Simulation summary

rev-vdW-DF2 gives the band of the bend of SiH bonded to three Si (4 modes per cell) at the reacting site after the step Ga(CH3)3(g) → Ga(CH3)2* + CH3* (at two bonded surface atoms (bare Si and bare Si)) on H/Si(110) (H-capped everywhere but the reacting site) (1.3 nm² cell) (remark: not checked against measurements; the product may have lower forms) an IR band intensity per simulation cell (electric field along the surface normal) of 3.3 km/mol.

rev-vdW-DF2 predicts that the band of the bend of OH bonded to Si (mixed with the Si-O stretch of OH bonded to Si; motion of the slab's own bonds; the higher in wavenumber of 2 such; 2 modes per cell) at the reacting site before the step O-SiMe3* + SiCl4 → O-SiCl3* + SiMe3Cl (earlier: SiMe3(NMe2) binds at O-H and loses NMe2 as HNMe2) on α-cristobalite SiO2(101) with 4.9 single silanols per nm² (1.6 nm² cell) (remark: not checked against measurements) has an IR band intensity per simulation cell (electric field along the surface normal) of 14 km/mol.

r2SCAN+rVV10 predicts that the band of the bend of NH bonded to Ru and Si (mixed with the bend of CH bonded to two C and Ru; the higher in wavenumber of 2 such; one mode per cell) at the reacting site after the step N-H* + RuCp2 → N-Ru(C5H5)* + CpH on β-Si3N4(0001) with 6.0 NH2 and 6.0 NH per nm² (1.5 nm² cell) (remark: not checked against measurements; the product may have lower forms) has an IR band intensity per simulation cell (electric field along the surface normal) of 40 km/mol.

rev-vdW-DF2 gives the band of the bend of OH bonded to Ga and In (the highest in wavenumber of 4 such; one mode per cell) at the reacting site before the step O-H* + WF6 → O-WF5* + HF on OH-terminated amorphous InGaZnO₄ (6.9 OH nm⁻²) (1.2 nm² cell) (remark: not checked against measurements; one small patch, and a learned potential made the glass) an IR band intensity per simulation cell (electric field along the surface normal) of 4.8 km/mol.

r2SCAN+rVV10 gives the band of the rock of CH3 bonded to Si (mixed with the antisymmetric Si-C stretch of CH3 bonded to Si; the 3rd highest in wavenumber of 3 such; one mode per cell) at the reacting site after the step N-H* + SiMe3(NMe2) → N-SiMe3* + HNMe2 on NH₂/H-terminated AlN(101̄0) (one NH₂ on each surface Al, one H on each surface N) (0.9 nm² cell) (remark: not checked against measurements; the product may have lower forms) an IR band intensity per simulation cell (electric field along the surface normal) of 0.0 km/mol.